Computed values

At the r2SCAN+rVV10 level, Tl₃Sc₃NpSe₈ (R-3m) shows an energy separation to the next valence band of the same spin of 0.56 eV.

According to r2SCAN meta-GGA, Ni₅PdGa₂ (Pbam) has a mean Bader atomic volume of nickel of 11.3 Å^3, a mean Bader atomic volume of palladium of 15.2 Å^3 and a mean Bader atomic volume of gallium of 11.1 Å^3.